Calculated properties

With GGA-PBE, we obtain for the W-Ta compound W$_{7}$Ta (space group P$\bar{4}$m2, no. 115) an electronic density of states near the Fermi level (within about 0.4 eV) of 0.483 states/eV per atom.
Calculations on a neutral Ge vacancy defect (Vac$_{\mathrm{Ge}}$) (next to 1 Pd, 5 Pt and 2 Si) in Pt$_{3}$PdGe$_{2}$Si$_{2}$ (space group Pm, no. 6) (32-atom cell) with r²SCAN yield an electronic density of states near the Fermi level (within about 0.4 eV) of 0.229 states/eV per atom.